Calculated properties

According to DFT-PBEsol, W7Ni (I4/mmm) has a formation energy per atom of 0.14 eV per atom.
At the r²SCAN+rVV10 level, Pd2SeS3 (P21) shows a formation energy per atom of -0.39 eV per atom.
According to DFT (LDA), Rh3Zn (Imm2) has a formation energy per atom of -0.22 eV per atom.
According to TM, AuCuBrI (P3m1) (remark: doubtful: it includes the strain energy of another functional's geometry) has a formation energy per atom of 0.00 eV per atom.
Measurements on CuInTe2 (I-42d) find a formation enthalpy of -107.1 kJ/mol. According to mBEEF, chalcopyrite CuInTe2 has a formation energy per atom of -0.36 eV per atom.
At the hybrid DFT (HSE06) level, Au3Cu3P2S8 (P1) shows a formation energy per atom of -0.22 eV per atom.
At the DFT-PBEsol level, Cd2SnGeAs4 (I-42m) shows a formation energy per atom of -0.03 eV per atom.
At the DFT (r2SCAN) level, Cu2CdIn2Se5 (Cm) shows a formation energy per atom of -0.59 eV per atom.
At the DFT (r2SCAN) level, Ag8Ga (I4/mmm) shows a formation energy per atom of 0.01 eV per atom.
In experiments on CdSnP2 (I-42d), the formation enthalpy is -89.8 kJ/mol. According to DFT (r2SCAN), CdSnP2 (Amm2) has a formation energy per atom of -0.09 eV per atom.
At the SOGGA11 level, Zn4Pd6SnPb (C2/m) (remark: doubtful: it includes the strain energy of another functional's geometry) shows a formation energy per atom of -0.43 eV per atom.
At the DFT (LDA) level, Ga7NP6 (R3m) (remark: doubtful: it includes the strain energy of another functional's geometry) shows a formation energy per atom of -0.36 eV per atom.
At the WC level, BaIn2 (P6/mmm) shows a formation energy per atom of -0.46 eV per atom.
According to PBEsol+D3(BJ), Sr4Al6O12S (I-43m) has a formation energy per atom of -3.05 eV per atom.
At the vdW-DF-C09 level, LiNbSe3 (R-3) shows a formation energy per atom of -0.87 eV per atom.
At the hybrid DFT (HSE06) level, Y5N (R-3m) shows a formation energy per atom of -0.55 eV per atom.
At the WC level, AgAuPbO2 (C2/c) (remark: doubtful: it includes the strain energy of another functional's geometry) shows a formation energy per atom of -0.48 eV per atom.
According to r²SCAN+rVV10, Ta4MoSSe9 (R3m) has a formation energy per atom of -0.92 eV per atom.
According to DFT-PBEsol, CrGa12 (Im-3) has a formation energy per atom of -0.03 eV per atom.
At the DFT (r2SCAN) level, Li2HgSnS2Te2 (Fmm2) shows a formation energy per atom of -0.70 eV per atom.
According to DFT (r2SCAN), RbKMg2BiSb (Amm2) (remark: doubtful: it includes the strain energy of another functional's geometry) has a formation energy per atom of -0.67 eV per atom.
According to mBEEF, La2Pd4GeSb3 (P-4m2) has a formation energy per atom of -1.07 eV per atom.
According to DFT (LDA), MoCr8 (I4/mmm) (remark: doubtful: it includes the strain energy of another functional's geometry) has a formation energy per atom of 0.06 eV per atom.
At the hybrid DFT (HSE06) level, CoNi3SiGe (P-6m2) (remark: doubtful: it includes the strain energy of another functional's geometry) shows a formation energy per atom of -0.25 eV per atom.
According to PET-OMAD-S (machine-learned potential), Hf4Mo (C2/m) has a formation energy per atom of 0.04 eV per atom.
According to hybrid DFT (HSE06), PbGe2SSe2 (P3m1) (remark: doubtful: it includes the strain energy of another functional's geometry) has a formation energy per atom of -0.26 eV per atom.
According to DFT-PBEsol, UCuP2 (P4/nmm) has a formation energy per atom of -0.63 eV per atom.
According to AM05, TaW7 (Immm) (remark: doubtful: it includes the strain energy of another functional's geometry) has a formation energy per atom of -0.04 eV per atom.
At the PET-OMat-S (machine-learned potential) level, Pt3Ni5 (P4/mmm) shows a formation energy per atom of -0.06 eV per atom.
According to r²SCAN+SOC, Lu3Al7 (Cmmm) has a formation energy per atom of -0.31 eV per atom.
At the hybrid DFT (HSE06) level, IrPtNi4Al6 (I4mm) shows a formation energy per atom of -0.84 eV per atom.
According to PET-MAD-S 1.6 (machine-learned potential), Mg3Y3RhAgZn (P-6) has a formation energy per atom of -0.44 eV per atom.